Formula  Symmetry  System  Functional  Remark  Result
aqueous-phase silicon–oxygen bond scission by H₃PO₄ in silicon oxynitride modeled as the Si(NH₂)(OH)₂-OSiH₃ cluster  -  extra explicit waters: 3, etchant: 1 M, mechanism: associative  r²SCAN-D4/SMD//B3LYP-D4  this method missed its lab check; probably overstates the barrier, as another protonated group would leave first  ΔG‡(25 °C, largest rise from reactants or any earlier minimum) 65.2 kJ mol⁻¹; common logarithm of the transition-state theory (TST) rate per bond per second in 1 molar etchant at 25 °C 1.4
Ge-Si scission by HO₂⁻(aq) (no O-O scission in the anion, SiGe modeled as the cluster Ge(SiH₃)(OH)₂-SiH₃)  -  extra explicit waters: 3, etchant: 1 M, mechanism: associative  ωB97M-V/C-PCM//B3LYP-D4  this method missed its lab check; ωB97M-V's barriers for Ge and SiGe are far above those from measured etch rates  ΔG‡(25 °C, largest rise from reactants or any earlier minimum) 84.1 kJ mol⁻¹; common logarithm of the transition-state theory (TST) rate per bond per second in 1 molar etchant at 25 °C -1.9
Cu₂O(100) with bridging OH at an areal density of 5.6/nm², standing in for copper's native oxide  -  reaction Mo(C6H6)2 → C12H11Mo* + H* (by C-H scission), 1.43 nm² of surface per supercell  HSE06-D3(BJ)//r²SCAN+rVV10  not checked against measurements; a structure isn't fully relaxed  reaction energy from the separated reactants to the adsorbed products, with the surface annealed -1.07 eV
reaction AlH3(N(CH3)3)(g) + MoO2I2(g) → Mo(s) + 1/2 AlI3(g) + 1/2 AlI(g) + HCN(g) + 2 CO(g) + 11/2 H2(g)  -  -  r²SCAN+rVV10//rev-vdW-DF2  this method missed its lab check, putting depositions too far uphill  E_elec(products) − E_elec(reactants) 6.22 eV; reaction free energy at 200 °C with each gas at 1 bar 0.37 eV; reaction free energy at 300 °C with each gas at 1 bar -0.64 eV; reaction free energy at 400 °C with each gas at 1 bar -1.65 eV
SiH2Cl adsorbed on Si-terminated Mo3Si(110)  -  -  RPBE//rev-vdW-DF2  the same calculation in rev-vdW-DF2 missed its lab check  formation energy E_f with respect to gaseous SiH₄, HCl and H₂ -1.35 eV
low-density amorphous structure of InGaZnO₄ at 5.53 grams per cubic centimetre  -  O atom (bonded to 2 In and 1 Ga; 2.83 Å from the defect) at an O vacancy holding one H (charge -1; as H on metal; the missing O was bonded to 3 In and 1 Ga; nearest metals Ga at 1.9 Å, In at 2.6 Å, In at 2.7 Å, In at 3.1 Å and Ga at 3.2 Å)  HSE06 on r²SCAN geometries  such values missed their lab check; a learned potential made the glass; metals trap two of the electrons, and in HSE06 such forms are almost never as stable as charge +1; includes a lasting rearrangement of the glass  ¹⁷O quadrupole coupling constant (C_Q) 6.69 MHz
a-Si₃N₄ with 4.3 NH₂/nm² and 4.3 NH/nm²  -  methoxo(methyl)bis(methylcyclopentadienyl)hafnium adsorbed on a full inhibitor layer of acetic acid (bound by AcOH + NH2* → C2H3O2* + NH3; 4.3 per nm²), less one molecule per cell,, 1.16 nm² of surface per supercell  transition-state theory on r²SCAN+rVV10  not checked against measurements; one patch of a glass that a learned potential made; the slab has a lower form; with estimated vibrations  Arrhenius parameter Ea of molecular desorption at 250 °C 0.96 eV; log₁₀ of the Arrhenius prefactor for desorption of the intact molecule, in s⁻¹, at 250 °C 18.8; log10 of the first-order rate constant for molecular desorption in s⁻¹ at 150 °C 7.3; log10 of the first-order rate constant for molecular desorption in s⁻¹ at 250 °C 9.6; log10 of the first-order rate constant for molecular desorption in s⁻¹ at 350 °C 11.0
O site occupied by H in a stack of amorphous SiO₂ between two TiN(001) contacts with an extra 1.7 O per nm²  -  d = 2.0 Å from the electrode's outermost plane, interface 1, 2 Si + 1 Ti coordination, 8.6×10¹³ cm^-2  r2SCAN meta-GGA  one site in one model; another form of the defect shifts it differently; only its sign was checked against measurements  shift in electron barrier height (positive if the EWF increases) 0.15 eV
orthorhombic Sr₃Al₂Ge₂  Immm  crystal structure from r²SCAN, cell edges a, b, c in order of increasing length  HSE06 + Boltzmann transport with a constant mean free path  the same calculation in r2SCAN missed its lab check; so anisotropic that a polycrystal's value can lie far from the mean  1/(e·abs(mean RH)) at 295 K 5.63 ×10²² cm⁻³; ratio of Hall mobility to mean free path (in nm) at 295 K 0.251 cm²/(V s)
H2O adsorbed on bare monoclinic WO3(001)  -  coverage 0.92 per nm², intact  r²SCAN+rVV10  -  distortion energy of the surface on adsorption 0.30 eV; distortion energy of the adsorbate, E_dist,ads 0.02 eV; adsorbate-surface interaction energy relative to the deformed fragments -1.56 eV; change in nonlocal dispersion energy on adsorption -0.19 eV; change in zero-point vibrational energy on adsorption 0.13 eV; highest-frequency harmonic mode of the adsorbate 3639 cm^-1
oxidation of the Ge–H bond in the SiGe cluster model Ge(SiH₃)₂(OH)–H by H₂O₂ in aqueous solution  -  +3 explicit H2O, 1 M etchant, 1-step oxidation  ωB97M-V/C-PCM//B3LYP-D4  this method missed its lab check; B3LYP-D4 and ωB97M-V disagree, so the saddle may be misplaced; probably too high, as this functional overestimates saddles with a long O-O bond; ωB97M-V's barriers for Ge and SiGe are far above those from measured etch rates  ΔG‡(25 °C, largest rise from reactants or any earlier minimum) 155.7 kJ mol⁻¹; common logarithm of the transition-state theory (TST) rate per bond per second in 1 molar etchant at 25 °C -14.5
gaseous GeHBr3  -  name: tribromogermane  binary-encounter-Bethe (BEB) theory on Hartree-Fock orbitals with an ωB97M-V threshold  not checked against measurements  total ionization cross section at an incident electron energy of 100 eV 13.7 Å²; total ionization cross section at an incident electron energy of 200 eV 10.2 Å²; total ionization cross section at an incident electron energy of 500 eV 5.70 Å²; total ionization cross section at an incident electron energy of 1000 eV 3.38 Å²
gas-phase DEA channel BH₂(CH=CH2) + e⁻ → BH₂⁻ + C₂H₃  -  -  B2GP-PLYP-D3(BJ)//ωB97X-D3(BJ)  not checked against measurements; a ground state's spin is unsure  reaction threshold energy from thermochemistry at 0 K 4.82 eV
a-SiO₂ with an OH site density of 4.1 sites/nm²  -  reaction O-H* + Ru(PhEt)(Et-chd) → O-Ru(PhEt)(Et-chd·H)* (Ru(PhEt)(Et-chd) = (1-ethyl-1,4-cyclohexadiene)(ethylbenzene)ruthenium) at a full inhibitor layer of (dimethylamino)trimethylsilane (bound by SiMe3(NMe2) + H* → SiC3H9* + C2H7N; 2.8 per nm²), less one molecule per cell,, lateral cell area 1.45 nm², under 10 Pa of gas  transition-state theory on r²SCAN+rVV10  not checked against measurements; an unconfirmed saddle; one patch of a glass that a learned potential made; the slab has a lower form; with estimated vibrations  Arrhenius activation energy of the surface reaction starting from the adsorbed state at 250 °C 1.05 eV; log10 of the first-order pre-exponential factor for reaction of the adsorbed species in s⁻¹ at 250 °C 13.0; log10(k/s⁻¹) from the adsorbed state at 250 °C 2.9; log10 of the reverse rate constant in s⁻¹ at 250 °C 10.8; log10 of the site-normalised forward rate (s⁻¹) at 250 °C, reverse step neglected -4.9
gaseous HfF4(NMe3)  -  name: tetrafluoro(trimethylamine)hafnium  ωB97X-D3(BJ)  -  Hf Hirshfeld charge 0.87 e; Hirshfeld charge q(F) per atom -0.28 e; Hirshfeld charge on the trimethylamine ligand 0.28 e
gas-phase ion-pair formation e⁻ + GaF3(NHMe2) → GaF3⁻ + HNMe2⁺ + e⁻  -  -  PBE0-D3(BJ)//ωB97X-D3(BJ)  not checked against measurements  reaction threshold energy from thermochemistry at 0 K 7.97 eV
monoclinic hafnium(IV) oxide  -  As_{O}, charge +2, spin 1/2, on the O site with 3 Hf at a mean 2.08 Å, about C1 symmetry, nucleus: Hf with 6 O at 2.04 to 2.19 Å and 1 As at 2.56 Å, 2.56 Å from the atom with the most spin  DD-PBE0 on HSE06 geometries  this charge is never the stable one; the isotropic part lacks core polarization  A_iso(¹⁷⁷Hf) 17.7 MHz; axial hyperfine constant b of hafnium-177 with A∥ = a + 2b 5.11 MHz
MoOCl₃* → MoOCl₂* + Cl* on the Si-terminated tetragonal MoSi₂(112) surface  -  -  rev-vdW-DF2  it probably has a faster way to split  r(Mo···Cl) of the scissile bond in the transition structure 3.07 Å; TS imaginary mode frequency with a frozen slab (absolute value) 53 cm^-1; Bader charge on the adsorbate in the transition state (net) -2.29 e; zero-point vibrational energy correction to the forward reaction barrier -0.01 eV
reaction Rh(C2H4)2(Cp)* → Rh(cyclo[CCHCHCHCH])(C2H4)2* + H* on Rh(111) precovered with 1.9 (Cp) per nm²  -  slab area 1.57 × 10⁻¹⁴ cm² per cell  optB88-vdW//rev-vdW-DF2  the same calculation in rev-vdW-DF2 missed its lab check on clean surfaces' barriers; any barrier to entering the layer is left out  energy of the activated complex relative to the reactant in the gas phase -0.60 eV
Ru(0001) (clean surface)  -  surface Ru atom (bonded to 9 Ru, and to 2 C and Mo of the adsorbate; 0.2 Å above the adsorbate-free surface's top heavy atom; one of 2 alike) beside reacted Mo(C6H6)2 (split into C12H10Mo (on Ru) and 2 × H (on Ru)), adsorbed at an areal density of 0.99/nm²  RPBE ΔSCF on r²SCAN+rVV10 geometries  its lab check passed, but had no case like this; other products may be lower  Ru 3d5/2 binding energy (referenced to the Fermi level, calibrated to one measured line) 279.78 eV; Ru 3d5/2 core-level shift with respect to the substrate line -0.22 eV
Y2Ir3Si5  Ibam  r2SCAN structure, axes c < a < b  HSE06 + Boltzmann transport with a constant mean free path  not checked against measurements  orbital MR (B ⊥ I, Bλ = 100 T nm, three-axis average) 4.3 %; orbital MR (B ⊥ I, Bλ = 1000 T nm, three-axis average) 89 %; orbital Δρ/ρ (B ∥ I, three-axis average, Bℓ = 100 T nm) 2.1 %; orbital Δρ/ρ (B ∥ I, three-axis average, Bℓ = 1000 T nm) 26 %
gas-phase ligand exchange between Nb(CH₃)₃Cl₂ and SiH₂Cl₂ to form Nb(CH₃)₂Cl₃ and SiH₂ClCH₃  -  -  transition-state theory with Eckart tunneling on PW6B95-D3(BJ)//ωB97X-D3(BJ)  not checked against measurements  log10 of the high-pressure-limit rate constant (cm³ molecule⁻¹ s⁻¹) at 100 °C -34.5; log10 of the high-pressure-limit rate constant (cm³ molecule⁻¹ s⁻¹) at 200 °C -30.4; log10 of the high-pressure-limit rate constant (cm³ molecule⁻¹ s⁻¹) at 300 °C -27.8; log10 of the high-pressure-limit rate constant (cm³ molecule⁻¹ s⁻¹) at 400 °C -25.9
dissociation of adsorbed RuCl(CO) into adsorbed RuCl and CO on the Al-terminated RuAl(100) surface  -  -  r²SCAN+rVV10//rev-vdW-DF2  this method puts whole depositions too far uphill  ΔE_rxn (species adsorbed separately) 1.44 eV
substitutional Cl on the O site in amorphous In-Ga-O (In:Ga = 1:5)  -  at an O site with original bond lengths of 1.87 and 1.89 Å (Ga–O) and 2.13 Å (In–O), EF at the CBM, relative to ½Cl₂ and ½O₂  HISS  a learned potential made the glass; not checked against measurements; one site in one model; includes a lasting rearrangement of the glass  formation energy in charge state +1 2.93 eV; formation energy in charge state -1 2.94 eV